Computed values

## Zr3Ge2 (No. 127)
hybrid DFT (HSE06) results
bulk modulus B0: 134 GPa

## ordered Ba2Si0.5Ge0.5O4 (No. 6)
MACE-MPA-0 (machine-learned potential) results
bulk modulus B0: 32 GPa

## BiNiO4 (No. 109)
CHGNet 0.3.0 (machine-learned potential) results
bulk modulus B0: 91 GPa

## Ir2PtAl3 (P4/mmm)
DFT (r2SCAN) results
bulk modulus B0: 231 GPa

## PdRh5Mn6 (No. 65)
DFT (PBEsol) results
bulk modulus B0: 195 GPa

## ordered CsTiTe1.5Se0.5 (No. 1)
SevenNet-0 (machine-learned potential) results
bulk modulus B0: 11 GPa

## Y3BiO4Se2 (Amm2)
DFT (PBEsol) results
bulk modulus B0: 88 GPa

## IrCo2Al4 (Cmmm)
MACE-MPA-0 (machine-learned potential) results
bulk modulus B0: 164 GPa

## Ga2Ir4ScMg (No. 123)
HSE03 results
bulk modulus B0: 212 GPa

## BiZnBa2Sb (No. 36)
PET-OMat-S (machine-learned potential) results
bulk modulus B0: 29 GPa

## In2Cs2As2O (No. 12)
DFT (PBEsol) results
bulk modulus B0: 27 GPa

## ordered CdS0.5Te0.25Se0.25 (No. 82)
Stillinger-Weber (force field) results
bulk modulus B0: 54 GPa

## RbNa2Bi (Pmmn)
PET-OMat-S (machine-learned potential) results
bulk modulus B0: 10 GPa

## HfTi3Al2 (P-3m1)
PET-MAD-S 1.6 (machine-learned potential) results
bulk modulus B0: 116 GPa

## SrScCuTe3 (Cmcm)
DFT (PBEsol) results
bulk modulus B0: 46 GPa

## ordered Zr0.25Ti0.75NiGe (No. 215)
MACE-MPA-0+D3(BJ) (machine-learned potential) results
bulk modulus B0: 154 GPa

## RuMnCrSb (No. 216)
DFT (PBEsol) results
remark: doubtful
bulk modulus B0: 186 GPa

## PbBrI (No. 189)
DFT (PBEsol) results
bulk modulus B0: 39 GPa

## AlGa2YN4 (No. 25)
DFT (PBEsol) results
bulk modulus B0: 157 GPa

## AgPt4 (No. 87)
DFT (PBEsol) results
bulk modulus B0: 247 GPa

## Al3PdCo2 (No. 123)
DFT (PBEsol) results
bulk modulus B0: 185 GPa

## LN-type SnZnO3
SevenNet-0 (machine-learned potential) results
bulk modulus B0: 169 GPa

## Al4Ni5Zr (No. 123)
EAM (force field) results
bulk modulus B0: 93 GPa

## Ir2NiRu5Cu4 (Cm)
MACE-MPA-0 (machine-learned potential) results
bulk modulus B0: 230 GPa

## Sn3NiRh2La3 (No. 189)
PET-OMat-S (machine-learned potential) results
bulk modulus B0: 88 GPa

## Ni2Pd2Pt6CoMn (No. 6)
MACE-MPA-0 (machine-learned potential) results
bulk modulus B0: 206 GPa

## CdPb2SeTe2 (No. 156)
DFT (PBEsol) results
bulk modulus B0: 51 GPa

## Sn4AuNi (No. 123)
PET-OMat-S (machine-learned potential) results
bulk modulus B0: 68 GPa

## Sc3Se (Cmcm)
DFT (PBEsol) results
bulk modulus B0: 74 GPa

## Hf2Ni2AlAs (I-42d)
hybrid DFT (HSE06) results
bulk modulus B0: 146 GPa

## ordered Mg0.5Zn0.5Se (No. 26)
PET-MAD-S 1.6 (machine-learned potential) results
bulk modulus B0: 53 GPa

## Pb7S2Se2Te3 (No. 2)
DFT (PBEsol) results
remark: doubtful: it relaxed to a cell whose proportions differ from the given one's by over 8%
bulk modulus B0: 50 GPa